Computed values

We ran rVV10 on ordered Zr$_{0.2}$Ti$_{0.8}$Se$_{2}$ (P$\bar{3}$m1) (P = 4 GPa) and found that its atomic volume is 21.3 Å³/atom.
We ran HSE06+D3(BJ) on AgGaSTe (P3m1) and found that its theoretical E$_{g}$ is 0.00 eV.
We ran MS1 on ScTaNb (P3m1) and found that its density of states N(E) averaged over approximately E$_{F}$ ± 0.2 eV is 1.197 states/eV per atom and its average electron speed at the Fermi level is 3.013 10⁵ m/s.
When GaAl$_{3}$BP$_{5}$ (R3m) (under biaxial strain of +0.5% in the (10$\bar{1}$0) plane) is calculated with HSE06, the theoretical min. direct gap is 1.824 eV.
We ran r2SCAN on Nb$_{2}$RhCu$_{3}$Al$_{2}$ (P3m1) and found that its ΔE$_{f}$ is -0.27 eV atom⁻¹.
We ran r2SCAN on As$_{4}$Te$_{3}$ (R$\bar{3}$m) (under biaxial strain of +0.8% in the (0001) plane) and found that its atomic volume is 26.6 Å³/atom.
We ran PBEsol on Pb3In2Zn2P4 (P-3m1) and found that its density of states N(E) averaged over approximately E$_{F}$ ± 0.4 eV is 0.283 states/eV per atom.
When Ni$_{2}$Pt (P$\bar{3}$m1) is calculated with PET-OMat-S (machine-learned potential), the atomic volume is 12.7 Å³/atom.
We ran r2SCAN on Mn$_{2}$CrSiS$_{6}$ (R3) and found that its density of states N(E) averaged over approximately E$_{F}$ ± 0.2 eV is 0.299 states/eV per atom, its spin polarization around the Fermi energy is 92.91 % and its largest local spin magnetic moment μ$_{spin}$ is 4.199 Bohr magnetons.
When YGaO$_{3}$ (Imma) is calculated with PBEsol, the bulk modulus B$_{0}$ is 182 GPa.
When AuInSn (R3m) is calculated with r2SCAN, the density is 9.768 g cm⁻³, the average distance from each atom to its closest neighbor is 2.844 angstrom, the a-axis length is 3.672 angstrom, the cell length c is 18.80 angstrom and the ⟨d⟩ from the Au site to its 12 NNs is 3.259 angstrom.
We ran PBEsol+U+SOC on 1T-Sc$_{2}$CCl$_{2}$ and found that its electron effective mass is 0.52 m₀.